- CaNi2Zn3 (space group P6/mmm): DFT (r2SCAN) ρ 6.37 g/cm3, energy relative to competing phases -37 meV atom⁻¹, cohesive energy of the solid 2.94 eV atom⁻¹, DOS(EF) 0.50 per eV per atom